{"formula": "hydroxyl-covered monoclinic ZrO2(-111) with a bridging OH density of 4.5 × 10¹⁴ cm⁻²", "case": "surface Zr atom (bonded to 6 O, and to O of the adsorbate; 1.6 Å below the adsorbate-free surface's top heavy atom; one of 2 alike) beside the adsorbed product of the step O-H* + MoO2Cl2 → O-MoO2Cl* + HCl, θ = 0.75 nm⁻²", "xc": "r²SCAN on r²SCAN+rVV10 geometries", "remark": "the product may have lower forms", "Bader charge of Zr (ground state) [e]": 2.67, "Bader charge of Zr (with the core hole, counting its charge) [e]": 2.72, "range of the initial-state Zr 3d5/2 shifts over the like atoms (highest less lowest) [eV]": 0.12}